Calculated properties

bct elemental silicon (I4/mmm), +1.5% strain along [001], no Poisson relaxation by SCAN0 → calculated lowest direct bandgap 1.541 eV; vs expt.: unstrained Si (diamond, Fd-3m): smallest direct gap 3.4 eV (approximate)
Ac₂Te₆Tl₃Y (C2/m), (010) in-plane biaxial strain of -1% by r²SCAN → average volume per atom 38 Å³ per atom